Computed values

Crystal & Symmetry & Case & Functional & Result \\
\hline
Ca3Cu2As4O16 & P1, triclinic & - & r²SCAN+U & share of the heat-carrying phonons' scattering that is by four-phonon collisions at 300 K by the Boltzmann equation in r2SCAN+U 22.5 % \\
double perovskite Ba2NiMoO6 & Fm-3m & temperature: 300, grain: 20 & r²SCAN+U & share of the heat-carrying phonons' scattering that is by four-phonon collisions at 300 K by the Boltzmann equation in r2SCAN+U 7.4 %; free path beyond which half of the heat is carried at 300 K by the Boltzmann equation in r2SCAN+U 32.0 nm \\